First-principles data

Ca4SiI2Br2 (P-42m, #111) by PET-OMAD-S (machine-learned potential) (remark: doubtful: the cell and its end members may not have kept one structure) -> excess enthalpy over a mechanical mixture of P-43m Ca4SiBr4 and P-43m Ca4SiI4 -0.641 meV/atom
Ca4SiI3Br (P-43m) by HSE06 (remark: doubtful: it includes the strain energy of another functional's geometry) -> excess enthalpy over a mechanical mixture of P-43m Ca4SiBr4 and P-43m Ca4SiI4 -8.414 meV/atom